Within r2SCAN, initial state alone, rhombohedral Ti3Ru4Si (titanium ruthenium silicide) [R-3m] (element: Ru) is found to have a mean initial-state Ru 3d5/2 core-level binding energy of 279.42 eV and a largest initial-state Ru 3d5/2 core-level shift between any two sites of 0.09 eV.